YNiPuO6 (P-31c) by r2SCAN+U → mean Bader basin volume (Y) 12.8 Å³, mean Bader basin volume (Ni) 8.7 Å³, mean Bader basin volume (Pu) 12.8 Å³, mean Bader basin volume (O) 13.8 Å³
LaIrGa (P63/mmc) by r²SCAN → mean Bader basin volume (La) 21.5 Å³, mean Bader basin volume (Ir) 28.4 Å³, mean Bader basin volume (Ga) 17.2 Å³
WNi9Sn2 (P4/mmm) by r²SCAN → mean Bader basin volume (W) 13.5 Å³, mean Bader basin volume (Ni) 11.5 Å³, mean Bader basin volume (Sn) 15.0 Å³
K3LuSi2O7 (P63/mmc) by r²SCAN → mean Bader basin volume (K) 19.1 Å³, mean Bader basin volume (Lu) 11.7 Å³, mean Bader basin volume (Si) 2.8 Å³, mean Bader basin volume (O) 16.7 Å³